Computed values

phonons alone in r2SCAN, at 300 K gives TbCoGeH₂ (space group P6₃/mmc, hexagonal) a mean free path of electrons at 300 K in r2SCAN of 3.2 nm.
phonons alone in r2SCAN, at 300 K predicts that Na₂Li₂Zn₁₅ (space group R3̄m, rhombohedral) has a mean free path of electrons at 300 K in r2SCAN of 9.5 nm.
phonons alone in r2SCAN, at 300 K gives AgZn₃ (space group P6̄m2, hexagonal) a mean free path of electrons at 300 K in r2SCAN of 16.6 nm.
phonons alone in r2SCAN, at 300 K predicts that MgNi (space group P4/mmm, tetragonal) has a mean free path of electrons at 300 K in r2SCAN of 32.6 nm.
phonons alone in r2SCAN, at 300 K gives VB₃ (space group R3̄m, rhombohedral) a mean free path of electrons at 300 K in r2SCAN of 4.8 nm.
phonons alone in r2SCAN, at 300 K gives Hf₂Si₃ (space group Pmmn, orthorhombic) a mean free path of electrons at 300 K in r2SCAN of 10.1 nm.
phonons alone in r2SCAN, at 300 K gives Sc4Mg9N3 (space group R-3m) a mean free path of electrons at 300 K in r2SCAN of 14.6 nm.
phonons alone in r2SCAN, at 300 K gives Sc₆OsCu₅ (space group Immm, orthorhombic) a mean free path of electrons at 300 K in r2SCAN of 4.5 nm.
phonons alone in r2SCAN, at 300 K predicts that CaAu₂Si₂ (space group I4/mmm, tetragonal) has a mean free path of electrons at 300 K in r2SCAN of 11.4 nm.
phonons alone in r2SCAN, at 300 K gives CaY₄PtAu₉ (space group I4mm, tetragonal) a mean free path of electrons at 300 K in r2SCAN of 12.4 nm.
phonons alone in r2SCAN, at 300 K gives Ir₆Sn₅Bi (space group P6̄2m, hexagonal) a mean free path of electrons at 300 K in r2SCAN of 11.0 nm.
phonons alone in r2SCAN, at 300 K predicts that Dy₂HfRu₃ (space group P4/mmm, tetragonal) has a mean free path of electrons at 300 K in r2SCAN of 18.3 nm.
phonons alone in r2SCAN, at 300 K predicts that V3NiB5 (space group Cmcm) has a mean free path of electrons at 300 K in r2SCAN of 7.4 nm.
phonons alone in r2SCAN, at 300 K predicts that Ni₃PtSi₄ (space group P2₁/m, monoclinic) has a mean free path of electrons at 300 K in r2SCAN of 9.5 nm.
phonons alone in r2SCAN, at 300 K gives NiCuBe₂ (space group Fm3̄m, cubic) a mean free path of electrons at 300 K in r2SCAN of 12.1 nm.
phonons alone in r2SCAN, at 300 K gives LiSn2As2 (space group R-3m) a mean free path of electrons at 300 K in r2SCAN of 3.5 nm.
phonons alone in r2SCAN, at 300 K gives ScTiNbB6 (space group P63/mmc) a mean free path of electrons at 300 K in r2SCAN of 30.4 nm.
phonons alone in r2SCAN, at 300 K predicts that Hf2Nb9Tc (space group Pmm2) has a mean free path of electrons at 300 K in r2SCAN of 2.1 nm.
phonons alone in r2SCAN, at 300 K gives scandium monoselenide (space group P6₃/mmc, hexagonal) a mean free path of electrons at 300 K in r2SCAN of 5.1 nm.
phonons alone in r2SCAN, at 300 K predicts that palladium diarsenide (space group Pnnm, orthorhombic) has a mean free path of electrons at 300 K in r2SCAN of 18.0 nm.
phonons alone in r2SCAN, at 300 K predicts that Ti₃Ag₃C₂ (space group R3̄m, rhombohedral) has a mean free path of electrons at 300 K in r2SCAN of 14.5 nm.
phonons alone in r2SCAN, at 300 K gives Sc6ZrN7 (space group C2/m) a mean free path of electrons at 300 K in r2SCAN of 19.4 nm.
phonons alone in r2SCAN, at 300 K gives ReRh₃Be₁₆Al₄ (space group P4̄3m, cubic) a mean free path of electrons at 300 K in r2SCAN of 8.0 nm.
phonons alone in r2SCAN, at 300 K predicts that RbAu5 (space group P6/mmm) has a mean free path of electrons at 300 K in r2SCAN of 14.5 nm.